Simulation summary

With optB86b-vdW on r²SCAN geometries, we obtain for iron diffusing by the vacancy mechanism in orthorhombic RhSi [Pnma, #62] (Rh-substitutional, in a pair with V_Rh, axes chosen so that c > a > b) a magnetic moment of Fe at the transition state of 0.88 μ_B.